{"compound": "NbRu₂Ti", "space_group": "#123", "method": "DFT (r2SCAN)", "density of electronic states g(E) within roughly 0.4 eV on either side of the Fermi level [states/eV per atom]": 1.073}
{"compound": "TiNbPd₄Al₂", "space_group": "#187", "system": "SL with (m, n) = (1, 1)", "method": "DFT (r2SCAN)", "density of electronic states g(E) within roughly 0.4 eV on either side of the Fermi level [states/eV per atom]": 0.528}
{"compound": "ordered Cr₂As₀.₅P₀.₅", "space_group": "#129", "system": "SL with (m, n) = (2, 2)", "method": "PBEsol+SOC", "remark": "not the ground state", "density of electronic states g(E) within roughly 0.4 eV on either side of the Fermi level [states/eV per atom]": 1.222, "highest spin magnetic moment among all atomic sites [Bohr magnetons]": 2.001, "highest atom-resolved orbital moment m_L in absolute value [Bohr magnetons]": 0.008}
{"compound": "Cu₂Ni₂InSb", "space_group": "#115", "system": "SL with (m, n) = (2, 2)", "method": "TASK", "density of electronic states g(E) within roughly 0.4 eV on either side of the Fermi level [states/eV per atom]": 0.607}
{"compound": "BaSr₂Mg", "space_group": "#99", "method": "DFT (PBEsol)", "density of electronic states g(E) within roughly 0.4 eV on either side of the Fermi level [states/eV per atom]": 1.209, "Voigt–Reuss–Hill shear modulus [GPa]": 8.58, "VRH Young's modulus [GPa]": 21.40, "second-order elastic constant C11 [GPa]": 25.55, "second-order elastic constant C12 [GPa]": 4.70, "second-order elastic constant C13 [GPa]": 12.34}
{"compound": "Sc2AsS", "space_group": "R-3m", "method": "DFT (PBEsol)", "density of electronic states g(E) within roughly 0.4 eV on either side of the Fermi level [states/eV per atom]": 0.376, "Voigt–Reuss–Hill shear modulus [GPa]": 63.84, "VRH Young's modulus [GPa]": 157.6, "second-order elastic constant C11 [GPa]": 178.3, "second-order elastic constant C12 [GPa]": 50.05, "second-order elastic constant C13 [GPa]": 68.23}
{"compound": "Rb2InCuCl6", "space_group": "Fm-3m", "method": "DFT-LDA", "density of electronic states g(E) within roughly 0.4 eV on either side of the Fermi level [states/eV per atom]": 0.242}
{"compound": "Ti₂Pt₂CuPdAu₂", "space_group": "#115", "system": "SL with (m, n) = (1, 1)", "method": "OFR2", "density of electronic states g(E) within roughly 0.4 eV on either side of the Fermi level [states/eV per atom]": 0.588}